Calculated properties

| Formula | Space group | System | Method | Remark | Result |
|---|---|---|---|---|---|
| GaInSe3 | R32 | - | GGA-PBEsol | doubtful: the result may have an error that comes from the set-up or the analysis | d_avg (Se site to first-shell neighbours) 2.630 Å |
| WMoO6 | Amm2 | -2% biaxial strain in the (001) plane | GGA-PBE | - | strain-induced change in total energy 9.536 meV/atom; avg. in-plane stress (+ = tension) -5.261 GPa |
| INaSiSr2 | P4mm | uniaxial ε_[001] = +2%, ε⊥ = 0 | PET-OMat-S (machine-learned potential) | - | lowest optical phonon frequency at Γ (imaginary shown as negative) 42.58 1/cm |
| ordered CuIn0.5Al0.5O2 | P-3m1 | - | RPBE | - | calculated VBM–CBM gap 0.57 eV |